Simulation summary

r²SCAN+rVV10 predicts that tetragonal Cu2MgSiTe4 in I-42m has a lattice contribution to the thermal conductivity along a at 300 K (Boltzmann transport, r2SCAN functional) of 6.52 W m-1 K-1, a b-axis lattice thermal conductivity at 300 K from the Boltzmann transport equation with r2SCAN of 6.52 W m-1 K-1, a lattice thermal conductivity κL in the c direction at 300 K from the phonon BTE with the r2SCAN functional of 5.19 W m-1 K-1, a phonon MFP at 50% of cumulative κL at 300 K from the Boltzmann transport equation with r2SCAN of 108.1 nm, an average LTC at 300 K excluding isotope scattering, from r2SCAN Boltzmann transport calculations of 6.20 W m-1 K-1 and a τ_4ph⁻¹/τ_tot⁻¹ for heat-carrying modes (r2SCAN-BTE, T = 300 K) of 17.8 %.
DFT (r2SCAN) gives MgIn10O16 in R3m a lattice contribution to the thermal conductivity along a at 300 K (Boltzmann transport, r2SCAN functional) of 7.92 W m-1 K-1, a b-axis lattice thermal conductivity at 300 K from the Boltzmann transport equation with r2SCAN of 7.92 W m-1 K-1, a lattice thermal conductivity κL in the c direction at 300 K from the phonon BTE with the r2SCAN functional of 5.75 W m-1 K-1, a phonon MFP at 50% of cumulative κL at 300 K from the Boltzmann transport equation with r2SCAN of 85.6 nm, an average LTC at 300 K excluding isotope scattering, from r2SCAN Boltzmann transport calculations of 7.21 W m-1 K-1 and a τ_4ph⁻¹/τ_tot⁻¹ for heat-carrying modes (r2SCAN-BTE, T = 300 K) of 4.2 %.